Relaxed structures from a DFT study of these cases:
- N on O's site with added F near the interface of amorphous HfO2 on amorphous In2O3
- N on O's site near the interface of amorphous HfO2 on amorphous In2O3

They can include metastable forms and reference structures, such as a clean host or a free molecule. Learned potentials proposed many of the starting structures, and made any amorphous part.

A periodic cell (Hf40In52NO157, charge +5), relaxed in HSE06:
250
Lattice="11 0 0 0 11 0 0 0 26.2338" pbc="T T T"
Hf 5.216 5.467 0.116
O 10.965 4.414 0.167
O 9.461 7.157 0.304
Hf 7.726 8.164 0.293
O 5.704 9.486 0.296
O 0.989 0.812 0.533
In 9.725 0.18 0.612
O 3.628 6.535 0.558
O 7.623 0.885 0.728
In 1.553 5.646 0.825
O 2.674 3.662 0.953
O 2.615 9.683 1.128
In 0.641 2.814 1.328
In 5.672 0.399 1.392
In 4.18 8.371 1.353
O 3.729 1.278 1.59
O 8.694 9.504 1.623
O 9.835 1.874 1.909
In 7.929 2.816 1.952
O 5.471 4.877 1.982
O 6.681 7.62 1.989
In 10.66 8.44 1.962
O 1.259 7.154 2.306
In 2.089 0.181 2.481
O 6.014 2.229 2.526
In 4.126 3.236 2.561
O 0.727 4.534 2.647
O 8.219 4.633 3.107
O 0.3 10.133 3.198
O 1.227 1.911 3.311
In 6.595 6.055 3.336
In 7.479 9.165 3.329
O 5.779 10.399 3.333
O 4.122 7.848 3.39
O 9.571 7.462 3.505
In 10.167 5.474 3.612
In 2.417 6.659 3.936
In 10.206 1.377 3.977
O 8.166 1.812 4.054
O 3.324 4.696 4.051
In 6.162 1.213 4.468
O 4.196 2.243 4.529
In 1.456 3.654 4.485
O 2.726 10.692 4.609
O 6.861 7.685 4.806
O 10.254 3.45 4.861
In 4.35 9.293 4.896
O 8.672 9.889 4.851
O 0.862 5.679 5.11
In 8.14 3.761 5.152
O 6.303 5.164 5.217
In 0.9 9.727 5.178
In 8.987 7.83 5.522
O 2.376 8.135 5.499
In 4.664 3.979 5.659
O 9.052 5.73 5.685
O 10.777 0.554 5.822
O 6.564 2.687 5.968
O 5.199 10.984 6.05
In 3.26 1.132 6.125
O 1.833 2.803 6.392
In 6.062 6.749 6.634
O 10.682 8.865 6.672
In 10.715 4.978 6.753
In 9.097 10.557 6.754
O 4.798 8.422 6.915
O 4.203 5.598 6.985
In 2.877 7.158 7.251
O 7.912 8.646 7.302
O 4.234 2.704 7.384
In 0.388 1.696 7.556
O 2.031 0.121 7.697
O 10.066 3.261 7.742
In 6.04 9.949 7.818
O 7.608 0.506 7.913
In 6.172 2.038 7.891
O 1.503 5.478 7.939
In 2.834 3.918 8.332
O 9.673 5.882 8.442
O 10.199 0.06 8.558
In 0.616 9.534 8.617
O 7.072 3.663 8.73
O 6.485 6.697 8.758
O 4.962 0.534 8.93
In 8.518 7.501 8.917
O 2.033 8.013 8.91
O 1.594 2.401 9.306
In 9.036 4.035 9.415
In 2.855 0.704 9.61
In 0.599 6.35 9.619
O 10.384 8.147 9.817
O 6.994 9.737 9.805
O 3.945 4.612 9.928
In 5.956 4.908 9.895
In 8.645 0.259 10.012
O 9.43 2.191 10.507
O 1.477 10.274 10.514
In 6.018 7.988 10.594
O 4.443 9.258 10.605
O 10.653 4.832 10.681
In 5.499 0.105 10.954
O 7.961 7.344 11.02
In 0.423 2.848 11.058
In 2.592 8.56 11.05
O 7.628 4.389 11.256
O 3.806 1.186 11.395
O 1.784 6.689 11.395
O 5.489 6.217 11.557
O 7.255 0.895 11.71
O 9.546 10.278 11.742
In 9.695 8.158 11.816
In 3.511 5.338 11.924
O 1.93 4.003 11.986
In 8.298 2.723 12.344
O 1.039 1.503 12.564
In 0.735 10.463 12.648
In 7.508 5.917 12.655
O 6.547 9.296 12.708
In 0.227 5.277 12.835
O 10.22 3.458 12.941
In 3.008 2.334 13.007
O 4.507 3.801 13.133
O 2.533 9.28 13.053
O 9.454 6.524 13.16
O 10.968 8.645 13.337
In 8.203 10.641 13.343
O 4.992 8.226 13.524
N 5.82 9.086 13.729
O 9.079 1.425 13.917
O 3.268 6.185 13.915
O 7.189 3.33 14.14
Hf 0.012 2.223 14.475
O 1.475 3.565 14.466
O 6.545 5.956 14.495
O 3.694 1.068 14.586
Hf 3.063 8.106 14.584
O 0.467 0.181 14.663
O 0.59 6.216 14.728
Hf 5.419 4.112 14.84
O 8.63 9.048 14.755
O 6.984 0.272 15.091
Hf 10.446 7.899 15.119
Hf 2.214 5.176 15.47
Hf 7.962 2.116 15.62
O 9.737 3.336 15.719
O 1.362 8.647 15.67
In 2.199 10.938 15.69
O 3.869 9.604 15.85
Hf 5.03 0.504 16.035
O 3.591 3.746 15.965
O 5.903 2.465 16.208
O 9.116 6.335 16.196
Hf 7.124 6.581 16.387
O 3.128 6.914 16.361
O 0.993 1.803 16.519
Hf 8.111 9.987 16.511
O 9.216 0.704 16.553
O 5.663 5.172 16.673
O 9.983 9.101 16.978
Hf 9.396 4.561 17.246
O 6.974 8.359 17.15
O 1.476 4.699 17.3
O 3.517 0.899 17.414
O 7.994 3.117 17.477
O 6.298 10.788 17.456
Hf 10.94 0.514 17.646
Hf 2.539 2.897 17.589
Hf 2.239 8.162 17.6
O 1.492 10.154 17.824
Hf 6.2 3.839 18.014
O 0.554 7.214 18.077
O 7.587 5.514 18.171
O 4.376 3.116 18.518
O 10.476 4.276 18.836
O 8.421 10.008 18.764
O 1.397 1.462 18.998
Hf 10.051 8.45 18.982
Hf 6.417 9.559 19.042
O 9.928 1.448 19.064
Hf 1.105 5.582 19.335
O 2.947 6.363 19.302
O 3.173 8.934 19.267
Hf 2.886 10.995 19.421
O 5.726 7.735 19.452
O 2.109 3.729 19.552
O 8.787 7.237 19.784
O 4.928 10.688 19.829
O 6.018 4.377 20.036
Hf 0.157 2.769 20.162
O 10.532 9.898 20.235
Hf 7.013 6.305 20.275
Hf 8.808 0.427 20.434
Hf 4.047 3.444 20.482
O 7.137 1.677 20.563
O 0.287 7.361 20.565
Hf 3.922 7.46 20.579
O 3.57 1.519 20.814
O 7.11 10.103 20.987
O 0.279 4.79 21.134
O 8.386 5.022 21.224
O 1.917 10.55 21.224
O 9.508 2.317 21.331
Hf 5.585 0.631 21.547
O 5.384 6.536 21.61
Hf 7.41 3.366 21.801
O 3.179 4.633 21.821
Hf 0.804 8.959 21.811
Hf 9.778 6.437 21.887
O 1.035 2.322 21.958
O 7.732 7.442 22.011
O 5.328 2.724 22.094
O 2.637 7.824 22.083
O 9.218 10.981 22.342
O 9.929 8.419 22.644
O 4.197 10.767 22.702
Hf 2.441 0.947 22.798
Hf 7.944 9.434 22.891
Hf 1.257 4.322 22.963
O 6.432 4.674 23.162
O 0.413 6.298 23.224
Hf 10.16 1.621 23.266
O 6.698 0.187 23.448
O 8.146 2.645 23.467
Hf 4.376 4.312 23.503
Hf 6.557 6.659 23.531
O 2.925 2.744 23.727
O 6.104 8.691 23.668
O 0.76 0.424 23.768
O 10.661 3.519 23.862
O 8.941 6.192 23.92
O 1.095 8.863 23.877
O 4.623 6.271 24.202
Hf 2.565 7.206 24.151
O 2.505 5.147 24.304
Hf 4.973 10.207 24.538
Hf 10.387 7.77 24.741
O 3.09 0.382 24.821
O 8.517 8.939 24.793
O 9.273 0.991 24.987
O 3.447 8.851 24.972
Hf 7.352 1.697 25.081
In 9.344 4.569 25.194
O 4.891 3.753 25.408
O 5.421 1.048 25.524
Hf 1.689 10.1 25.548
O 1.159 7.143 25.638
O 6.757 6.556 25.652
In 3.47 2.178 25.84
O 7.838 3.472 26.115
O 10.839 9.432 26.225

A periodic cell (Hf40In52NO157, charge +4, net moment 1 μB), relaxed in HSE06:
250
Lattice="11 0 0 0 11 0 0 0 26.2338" pbc="T T T"
Hf 5.228 5.463 0.115
O 10.966 4.406 0.167
O 9.467 7.147 0.297
Hf 7.732 8.153 0.281
O 5.713 9.481 0.294
O 0.997 0.804 0.531
In 9.733 0.169 0.612
O 3.64 6.53 0.556
O 7.628 0.875 0.729
In 1.559 5.636 0.822
O 2.671 3.651 0.961
O 2.63 9.672 1.128
In 0.64 2.808 1.334
In 5.675 0.392 1.396
In 4.197 8.36 1.365
O 3.731 1.268 1.592
O 8.693 9.49 1.615
O 9.832 1.863 1.91
In 7.923 2.806 1.956
O 5.468 4.867 1.982
O 6.67 7.606 1.973
In 10.662 8.426 1.961
O 1.271 7.149 2.3
In 2.09 0.172 2.482
O 6.011 2.216 2.532
In 4.124 3.228 2.569
O 0.72 4.533 2.647
O 8.207 4.622 3.106
O 0.303 10.121 3.19
O 1.225 1.905 3.308
In 6.587 6.046 3.338
In 7.476 9.152 3.323
O 5.777 10.391 3.34
O 4.124 7.838 3.401
O 9.569 7.455 3.504
In 10.151 5.461 3.615
In 2.412 6.65 3.943
In 10.196 1.371 3.976
O 8.152 1.805 4.059
O 3.315 4.682 4.056
In 6.157 1.197 4.493
O 4.201 2.228 4.536
In 1.437 3.651 4.491
O 2.722 10.684 4.608
O 10.24 3.438 4.84
O 6.856 7.669 4.792
O 8.68 9.898 4.823
In 4.348 9.282 4.917
O 0.847 5.678 5.11
In 8.132 3.747 5.165
O 6.29 5.144 5.213
In 0.892 9.728 5.177
In 8.98 7.832 5.526
O 2.368 8.129 5.499
In 4.657 3.959 5.673
O 9.039 5.725 5.667
O 10.762 0.558 5.821
O 6.563 2.669 5.999
In 3.253 1.122 6.131
O 5.185 10.965 6.083
O 1.831 2.8 6.383
In 6.071 6.728 6.638
O 10.673 8.871 6.661
In 9.062 10.559 6.745
In 10.694 5.035 6.773
O 4.787 8.399 6.919
O 4.176 5.575 6.987
O 7.903 8.669 7.249
In 2.88 7.164 7.259
O 4.22 2.681 7.403
In 0.368 1.724 7.546
O 2.027 0.128 7.693
O 10.049 3.303 7.725
O 7.583 0.492 7.94
In 6.16 2.037 7.941
O 1.485 5.493 7.947
In 6.009 9.909 7.903
In 2.837 3.942 8.331
O 9.621 5.962 8.446
O 10.184 0.092 8.534
In 0.584 9.559 8.609
O 6.518 6.672 8.7
O 7.044 3.675 8.762
O 1.99 8.032 8.886
O 4.994 0.535 9.018
In 8.411 7.606 8.972
O 1.589 2.418 9.284
In 9.008 4.083 9.401
In 2.854 0.715 9.6
In 0.537 6.391 9.601
O 10.331 8.192 9.819
O 7.109 9.581 9.77
O 3.959 4.626 9.922
In 5.964 5.008 9.893
In 8.619 0.279 9.99
O 9.44 2.226 10.471
O 4.418 9.306 10.506
O 1.464 10.29 10.496
O 10.626 4.857 10.67
In 0.41 2.868 11.027
In 6.023 8.158 10.975
In 2.588 8.566 10.999
In 5.419 0.174 11.111
O 7.925 7.349 11.136
O 7.619 4.427 11.27
O 3.724 1.25 11.415
O 1.757 6.707 11.358
O 7.259 0.978 11.595
O 5.45 6.267 11.585
O 9.516 10.302 11.736
In 9.685 8.188 11.825
In 3.499 5.345 11.893
O 1.9 4.032 11.968
In 8.305 2.733 12.314
O 1.002 1.521 12.539
In 0.749 10.473 12.631
In 7.536 5.904 12.71
O 6.253 9.707 12.688
In 0.237 5.295 12.814
O 10.206 3.485 12.939
In 2.952 2.377 13.045
O 2.576 9.296 13
O 4.479 3.814 13.147
O 9.485 6.55 13.199
O 0.007 8.643 13.295
In 8.132 10.643 13.298
N 5.49 9.523 13.842
O 9.07 1.412 13.891
O 3.196 6.2 13.853
O 5.153 8.274 13.878
O 7.178 3.265 14.122
Hf 10.992 2.233 14.447
O 1.494 3.542 14.451
O 6.558 5.861 14.513
Hf 3.152 8.107 14.497
O 0.467 0.203 14.637
O 3.681 1.059 14.586
O 8.618 9.041 14.689
Hf 5.426 4.05 14.847
O 0.552 6.147 14.761
O 7.024 0.271 15.104
Hf 10.443 7.861 15.061
Hf 2.223 5.187 15.463
Hf 7.967 2.089 15.617
O 1.36 8.637 15.579
O 9.738 3.321 15.722
In 2.176 10.968 15.684
Hf 5.043 0.404 15.966
O 3.591 3.729 15.951
O 3.751 9.569 16.017
O 5.905 2.412 16.208
O 9.08 6.288 16.184
O 3.158 6.902 16.309
Hf 7.099 6.553 16.383
O 9.238 0.669 16.547
O 0.998 1.833 16.514
Hf 8.139 9.943 16.475
O 5.66 5.126 16.681
O 9.947 8.96 16.927
O 6.979 8.342 17.135
Hf 9.389 4.547 17.25
O 1.543 4.719 17.315
O 3.524 0.889 17.403
Hf 2.296 8.265 17.448
O 6.301 10.756 17.431
O 8.002 3.092 17.481
Hf 2.57 2.888 17.58
Hf 10.948 0.576 17.654
O 1.431 10.178 17.805
Hf 6.209 3.804 18.022
O 0.681 7.249 18.088
O 7.579 5.497 18.183
O 4.389 3.101 18.522
O 8.459 9.996 18.742
O 10.516 4.296 18.817
O 1.403 1.46 19.007
Hf 10.11 8.432 18.956
Hf 6.451 9.55 19.018
O 9.922 1.486 19.071
O 3.159 8.903 19.214
Hf 1.181 5.596 19.319
O 5.765 7.729 19.445
Hf 2.9 10.986 19.395
O 3.079 6.195 19.471
O 2.118 3.702 19.556
O 8.848 7.207 19.772
O 4.935 10.644 19.829
O 6.038 4.358 20.045
Hf 0.173 2.791 20.165
O 10.545 9.891 20.229
Hf 7.043 6.292 20.254
Hf 8.832 0.414 20.429
Hf 4.051 3.46 20.48
O 7.152 1.666 20.559
O 0.328 7.359 20.564
Hf 3.963 7.481 20.581
O 3.598 1.512 20.792
O 7.135 10.099 20.973
O 0.302 4.794 21.128
O 8.4 5.012 21.227
O 1.942 10.541 21.211
O 9.523 2.313 21.341
Hf 5.593 0.623 21.529
O 5.415 6.528 21.606
Hf 7.419 3.354 21.799
Hf 0.828 8.954 21.805
O 3.172 4.579 21.869
Hf 9.804 6.432 21.863
O 1.052 2.319 21.961
O 7.754 7.438 21.994
O 5.336 2.711 22.096
O 2.665 7.826 22.091
O 9.232 10.973 22.34
O 9.949 8.41 22.636
O 4.212 10.764 22.699
Hf 2.453 0.939 22.793
Hf 7.958 9.424 22.879
Hf 1.269 4.319 22.97
O 6.443 4.655 23.17
O 0.433 6.292 23.223
Hf 10.173 1.614 23.265
O 6.71 0.174 23.445
O 8.154 2.634 23.469
Hf 4.387 4.286 23.519
Hf 6.569 6.645 23.509
O 6.118 8.678 23.659
O 0.773 0.41 23.756
O 2.936 2.718 23.757
O 10.669 3.508 23.865
O 8.957 6.183 23.908
O 1.108 8.852 23.876
Hf 2.579 7.192 24.147
O 4.634 6.255 24.194
O 2.51 5.133 24.327
Hf 4.984 10.197 24.533
Hf 10.399 7.758 24.731
O 3.099 0.359 24.821
O 8.529 8.929 24.785
O 9.283 0.978 24.987
O 3.462 8.835 24.97
Hf 7.361 1.681 25.078
In 9.346 4.559 25.188
O 4.896 3.742 25.428
O 5.428 1.038 25.522
Hf 1.703 10.078 25.549
O 6.769 6.545 25.638
O 1.169 7.138 25.637
In 3.467 2.161 25.848
O 7.844 3.459 26.114
O 10.847 9.422 26.225

A periodic cell (Hf40In52NO157, charge +3, net moment 2 μB), relaxed in HSE06:
250
Lattice="11 0 0 0 11 0 0 0 26.2338" pbc="T T T"
O 10.851 9.438 0.01
Hf 5.235 5.442 0.134
O 10.969 4.422 0.198
O 9.482 7.169 0.348
Hf 7.731 8.162 0.294
O 5.736 9.473 0.308
In 9.742 0.171 0.627
O 1.037 0.796 0.551
O 7.647 0.855 0.736
O 3.665 6.502 0.654
In 1.584 5.632 0.81
O 2.693 3.638 0.986
O 2.635 9.623 1.161
In 0.667 2.805 1.335
In 5.697 0.376 1.429
In 4.248 8.357 1.396
O 3.746 1.248 1.607
O 8.688 9.481 1.663
O 9.861 1.869 1.894
In 10.656 8.429 1.948
In 7.941 2.838 1.955
O 5.536 4.799 1.982
O 6.672 7.605 1.996
O 1.192 7.088 2.351
In 2.096 0.159 2.47
O 6.064 2.149 2.575
In 4.184 3.158 2.597
O 0.749 4.507 2.674
O 8.298 4.698 3.081
O 0.271 10.124 3.182
O 1.247 1.884 3.321
In 6.622 6.019 3.318
O 5.712 10.31 3.329
O 4.159 7.774 3.425
In 7.492 9.13 3.377
In 10.223 5.516 3.616
O 9.601 7.562 3.628
In 2.452 6.602 3.918
In 10.22 1.413 3.981
O 8.223 1.991 3.987
O 3.365 4.628 4.059
In 1.489 3.624 4.495
In 6.382 1.024 4.56
O 4.282 2.147 4.55
O 2.724 10.653 4.595
O 6.944 7.609 4.81
O 10.323 3.434 4.928
In 4.355 9.261 4.911
O 8.11 10.44 4.865
O 0.902 5.673 5.131
In 0.908 9.696 5.133
In 8.16 3.759 5.16
O 6.325 5.088 5.188
O 2.373 8.105 5.472
In 9.004 7.7 5.628
In 4.731 3.856 5.665
O 9.092 5.645 5.684
O 10.749 0.508 5.799
O 6.643 2.582 6.029
In 3.298 1.077 6.114
O 5.169 10.894 6.144
O 1.87 2.741 6.384
In 6.068 6.662 6.616
O 10.626 8.865 6.566
In 9.016 10.551 6.718
In 10.753 4.922 6.763
O 4.788 8.32 6.909
O 4.195 5.49 6.959
In 2.885 7.078 7.187
O 7.963 8.638 7.194
O 4.258 2.614 7.415
In 0.406 1.662 7.535
O 2.035 0.075 7.711
O 10.113 3.243 7.787
O 1.532 5.426 7.947
O 7.571 0.446 7.997
In 6.182 1.999 7.992
In 5.96 9.856 7.963
In 2.909 3.899 8.337
O 9.669 5.933 8.43
O 10.181 0.053 8.518
O 6.601 6.575 8.62
In 0.582 9.54 8.559
O 7.077 3.644 8.772
O 1.966 7.99 8.785
In 8.416 7.59 8.964
O 5.029 0.5 9.112
O 1.648 2.379 9.284
In 9.035 4.055 9.407
In 2.907 0.677 9.61
In 0.564 6.349 9.571
O 7.215 9.404 9.675
O 10.38 8.165 9.778
O 4.036 4.576 9.923
In 6.029 5.018 9.904
In 8.573 0.265 9.965
O 4.453 9.234 10.395
O 9.493 2.189 10.475
O 1.499 10.207 10.52
O 10.676 4.854 10.682
In 2.651 8.465 10.804
In 0.458 2.882 10.988
O 8 7.267 11.145
In 6.117 8.213 11.111
O 7.693 4.409 11.242
In 5.376 0.116 11.291
O 1.926 6.654 11.316
O 7.241 1.002 11.516
O 3.674 1.188 11.473
O 5.478 6.291 11.594
O 9.446 10.277 11.736
In 9.741 8.178 11.77
In 3.617 5.287 11.911
O 1.967 4.04 11.987
In 8.306 2.678 12.303
O 1.01 1.572 12.508
In 0.478 10.606 12.459
O 6.229 9.663 12.603
In 7.732 5.829 12.721
In 0.329 5.216 12.825
O 10.192 3.485 12.949
In 2.96 2.348 13.116
O 4.552 3.684 13.051
O 0.245 8.644 13.093
O 2.918 9.796 13.105
O 9.651 6.584 13.188
N 3.401 8.683 13.282
In 7.952 10.579 13.323
O 9.021 1.365 13.864
O 7.147 3.299 14.071
O 3.909 5.934 14.258
O 0.399 0.184 14.508
Hf 10.976 2.233 14.476
O 1.488 3.57 14.473
O 6.765 5.868 14.48
O 0.83 6.215 14.589
O 3.621 1.016 14.679
Hf 5.399 4.216 14.771
O 8.813 9.085 14.752
Hf 10.591 7.845 14.874
O 6.928 0.28 15.135
Hf 4.337 7.828 15.113
Hf 2.334 5.193 15.512
In 2.099 10.729 15.487
Hf 7.92 2.136 15.579
O 9.724 3.345 15.694
O 6.125 8.173 15.713
O 1.237 8.661 15.666
O 3.615 3.689 15.938
O 3.831 9.623 15.973
Hf 4.987 0.557 16.135
O 9.28 6.33 16.144
O 5.898 2.497 16.23
Hf 7.262 6.697 16.396
O 9.156 0.765 16.539
O 0.986 1.76 16.467
O 3.225 6.956 16.529
Hf 8.149 9.99 16.502
O 5.727 5.294 16.628
O 10.149 9.523 17.134
Hf 9.417 4.57 17.244
O 1.571 4.745 17.312
O 7.978 3.162 17.442
O 6.236 10.504 17.401
Hf 2.086 8.298 17.489
Hf 10.901 0.485 17.638
O 3.663 0.994 17.598
Hf 2.521 2.859 17.601
O 7.879 8.254 17.665
O 1.641 10.297 17.709
Hf 6.196 3.934 17.97
O 0.511 7.267 18.14
O 7.646 5.536 18.207
O 4.344 3.309 18.493
O 10.53 4.285 18.819
Hf 9.864 8.476 18.885
O 8.396 10.265 18.86
O 1.402 1.449 18.996
O 9.95 1.476 19.093
Hf 6.506 9.534 19.107
O 3.042 8.874 19.252
Hf 1.128 5.62 19.399
O 5.77 7.702 19.401
Hf 2.901 10.981 19.389
O 3.045 6.15 19.545
O 2.075 3.693 19.584
O 4.924 10.57 19.877
O 6.055 4.377 20.043
O 8.911 7.125 19.967
Hf 0.181 2.772 20.167
O 10.543 9.805 20.184
Hf 7.054 6.281 20.274
Hf 8.813 0.494 20.475
Hf 4.038 3.5 20.468
O 7.127 1.682 20.602
Hf 3.952 7.487 20.566
O 0.398 7.276 20.651
O 3.637 1.533 20.756
O 7.109 10.111 21.064
O 0.268 4.766 21.171
O 1.919 10.569 21.235
O 8.369 5.01 21.308
O 9.518 2.343 21.37
Hf 5.564 0.629 21.538
O 5.415 6.547 21.617
Hf 7.392 3.364 21.847
Hf 0.817 8.934 21.763
O 3.153 4.573 21.9
Hf 9.803 6.426 21.881
O 1.044 2.301 21.987
O 5.314 2.739 22.119
O 7.732 7.464 22.054
O 2.701 7.844 22.105
O 9.268 10.964 22.363
O 9.96 8.402 22.653
O 4.209 10.781 22.727
Hf 2.432 0.927 22.818
Hf 7.97 9.43 22.911
Hf 1.267 4.312 23.003
O 6.428 4.66 23.223
Hf 10.18 1.613 23.287
O 0.461 6.285 23.276
O 6.715 0.19 23.498
O 8.157 2.641 23.503
Hf 4.377 4.274 23.538
Hf 6.544 6.658 23.527
O 6.127 8.689 23.719
O 0.779 0.425 23.819
O 2.926 2.708 23.785
O 10.679 3.498 23.909
O 1.11 8.855 23.871
O 8.98 6.193 23.956
Hf 2.574 7.19 24.128
O 4.615 6.256 24.218
O 2.504 5.126 24.374
Hf 4.987 10.204 24.559
Hf 10.413 7.753 24.741
O 8.554 8.936 24.818
O 3.106 0.34 24.851
O 9.291 0.98 25.005
O 3.468 8.819 24.983
Hf 7.361 1.663 25.095
In 9.35 4.551 25.205
O 4.894 3.729 25.444
O 5.427 1.035 25.564
Hf 1.718 10.045 25.557
O 6.764 6.549 25.667
O 1.195 7.18 25.672
In 3.466 2.146 25.868
O 7.843 3.462 26.132

A periodic cell (Hf40In52NO157, charge +2, net moment 1 μB), relaxed in HSE06:
250
Lattice="11 0 0 0 11 0 0 0 26.2338" pbc="T T T"
O 10.859 9.43 0.02
Hf 5.239 5.442 0.132
O 10.974 4.413 0.202
O 9.482 7.162 0.348
Hf 7.734 8.158 0.294
O 5.737 9.472 0.311
In 9.745 0.162 0.62
O 1.044 0.786 0.554
O 7.653 0.844 0.729
O 3.671 6.502 0.656
In 1.589 5.627 0.822
O 2.701 3.631 0.987
O 2.647 9.614 1.166
In 0.674 2.794 1.338
In 5.702 0.372 1.431
In 4.261 8.35 1.415
O 3.749 1.241 1.611
O 8.693 9.472 1.669
O 9.868 1.853 1.896
In 7.95 2.826 1.952
O 5.54 4.797 1.979
O 6.663 7.601 1.993
In 10.667 8.421 1.96
O 1.208 7.082 2.365
In 2.104 0.145 2.48
O 6.07 2.145 2.57
In 4.191 3.153 2.602
O 0.763 4.494 2.672
O 8.308 4.684 3.071
O 0.285 10.107 3.201
O 1.252 1.871 3.322
In 6.641 6.007 3.315
O 5.72 10.306 3.334
O 4.158 7.777 3.443
In 7.499 9.124 3.385
In 10.232 5.491 3.617
O 9.604 7.538 3.618
In 10.222 1.39 3.987
O 8.227 1.979 3.981
In 2.457 6.601 3.952
O 3.368 4.622 4.064
In 1.496 3.608 4.501
In 6.39 1.014 4.568
O 4.291 2.148 4.553
O 2.734 10.647 4.604
O 6.961 7.596 4.801
O 10.332 3.414 4.91
In 4.361 9.258 4.934
O 8.128 10.434 4.868
O 0.901 5.656 5.128
In 8.173 3.743 5.165
O 6.346 5.077 5.184
In 0.925 9.69 5.165
O 2.39 8.095 5.513
In 9.033 7.679 5.625
In 4.741 3.865 5.67
O 9.109 5.624 5.678
O 10.752 0.491 5.807
O 6.655 2.571 6.027
In 3.313 1.075 6.126
O 5.175 10.896 6.154
O 1.87 2.719 6.391
In 6.092 6.669 6.613
O 10.638 8.839 6.572
In 9.026 10.514 6.736
In 10.772 4.915 6.776
O 4.226 5.517 6.94
O 4.813 8.331 6.922
O 7.974 8.604 7.181
In 2.926 7.096 7.254
O 4.273 2.627 7.407
In 0.409 1.63 7.549
O 2.054 0.046 7.714
O 10.118 3.222 7.77
O 1.554 5.407 7.949
O 7.582 0.434 8
In 6.201 1.998 7.992
In 5.935 9.855 8.016
In 2.895 3.86 8.354
O 9.692 5.923 8.417
O 10.206 0.013 8.528
O 6.611 6.577 8.62
In 0.629 9.51 8.631
O 7.092 3.659 8.742
O 2.007 7.958 8.871
In 8.44 7.574 8.955
O 5.04 0.533 9.114
O 1.647 2.332 9.293
In 9.049 4.045 9.398
In 2.91 0.624 9.632
In 0.603 6.345 9.59
O 7.261 9.399 9.67
O 10.381 8.144 9.787
O 4.043 4.561 9.908
In 6.032 5.014 9.892
In 8.594 0.241 9.976
O 4.49 9.231 10.283
O 9.489 2.172 10.463
O 10.687 4.819 10.649
O 1.528 10.17 10.552
In 0.448 2.843 11.002
In 2.725 8.46 11.035
O 7.996 7.248 11.131
In 6.12 8.204 11.076
O 7.686 4.39 11.225
In 5.384 0.095 11.291
O 1.881 6.591 11.353
O 7.244 0.987 11.518
O 3.678 1.153 11.488
O 5.462 6.29 11.571
In 9.72 8.185 11.77
O 9.464 10.284 11.755
O 1.981 3.979 11.95
In 3.607 5.266 11.898
In 8.305 2.667 12.299
In 0.539 10.573 12.532
O 0.993 1.558 12.554
O 6.236 9.639 12.589
In 7.743 5.808 12.704
In 0.363 5.225 12.786
O 10.191 3.499 12.929
O 4.55 3.682 13.038
In 2.959 2.34 13.111
O 0.181 8.626 13.125
O 9.644 6.562 13.17
N 3.264 8.782 13.152
O 2.607 9.92 13.341
In 7.952 10.58 13.327
O 9.011 1.38 13.871
O 7.118 3.274 14.05
O 3.888 5.952 14.199
O 1.487 3.608 14.447
Hf 10.97 2.277 14.488
O 6.78 5.828 14.462
O 0.343 0.236 14.615
O 0.805 6.205 14.586
O 3.639 1.086 14.714
Hf 5.393 4.214 14.756
O 8.784 9.087 14.765
Hf 10.547 7.811 14.883
Hf 4.257 7.9 14.964
O 6.916 0.292 15.136
In 2.127 10.662 15.354
Hf 2.337 5.231 15.499
Hf 7.907 2.151 15.576
O 6.066 8.159 15.577
O 9.68 3.397 15.671
O 1.181 8.646 15.673
O 3.606 3.716 15.933
O 3.83 9.639 16.005
O 9.243 6.362 16.138
Hf 4.971 0.575 16.15
O 5.892 2.521 16.238
Hf 7.201 6.731 16.348
O 3.208 7.002 16.443
O 0.942 1.906 16.498
Hf 8.145 10.017 16.504
O 9.136 0.796 16.553
O 5.71 5.306 16.611
Hf 9.383 4.602 17.239
O 10.129 9.549 17.15
O 1.6 4.804 17.322
O 6.236 10.521 17.408
O 7.97 3.177 17.453
Hf 2.096 8.325 17.455
Hf 10.929 0.526 17.579
O 3.674 1.03 17.628
Hf 2.513 2.891 17.585
O 7.815 8.276 17.633
O 1.643 10.323 17.68
Hf 6.187 3.956 17.959
O 0.521 7.298 18.146
O 7.619 5.561 18.2
O 4.339 3.35 18.493
O 10.527 4.297 18.796
Hf 9.873 8.5 18.89
O 8.389 10.251 18.877
O 1.404 1.456 18.994
O 9.964 1.454 19.085
Hf 6.501 9.533 19.099
O 3.034 8.882 19.245
Hf 1.13 5.635 19.378
O 5.759 7.703 19.4
Hf 2.896 10.994 19.366
O 2.066 3.703 19.579
O 3.051 6.15 19.557
O 4.917 10.569 19.878
O 6.061 4.379 20.049
O 8.907 7.136 19.951
Hf 0.177 2.778 20.146
O 10.531 9.803 20.219
Hf 7.052 6.286 20.26
Hf 8.821 0.491 20.469
Hf 4.034 3.507 20.462
O 7.13 1.679 20.601
Hf 3.948 7.503 20.561
O 0.395 7.287 20.655
O 3.637 1.54 20.753
O 7.099 10.11 21.072
O 0.262 4.777 21.161
O 1.921 10.572 21.236
O 8.369 5.018 21.302
O 9.518 2.349 21.358
Hf 5.56 0.631 21.526
O 5.414 6.557 21.617
Hf 7.39 3.369 21.835
Hf 0.817 8.941 21.769
O 3.151 4.574 21.9
Hf 9.804 6.435 21.872
O 1.042 2.309 21.977
O 5.316 2.743 22.115
O 7.737 7.469 22.051
O 2.702 7.849 22.111
O 9.261 10.973 22.367
O 9.96 8.406 22.663
O 4.215 10.789 22.731
Hf 2.431 0.93 22.808
Hf 7.97 9.434 22.91
Hf 1.264 4.319 22.988
O 6.429 4.661 23.221
Hf 10.182 1.621 23.276
O 0.463 6.289 23.272
O 6.721 0.187 23.512
O 8.155 2.64 23.494
Hf 4.376 4.271 23.534
Hf 6.542 6.659 23.517
O 6.129 8.689 23.722
O 0.778 0.429 23.809
O 2.933 2.705 23.783
O 10.68 3.505 23.903
O 1.109 8.855 23.881
O 8.985 6.194 23.955
Hf 2.574 7.187 24.128
O 4.614 6.256 24.218
O 2.503 5.124 24.367
Hf 4.989 10.205 24.56
Hf 10.414 7.75 24.741
O 8.557 8.94 24.825
O 3.106 0.338 24.853
O 9.302 0.99 25.004
O 3.47 8.818 24.981
Hf 7.367 1.659 25.087
In 9.356 4.552 25.206
O 4.896 3.731 25.442
O 5.428 1.037 25.568
Hf 1.727 10.04 25.564
O 6.766 6.548 25.662
O 1.196 7.169 25.676
In 3.473 2.143 25.867
O 7.85 3.458 26.13
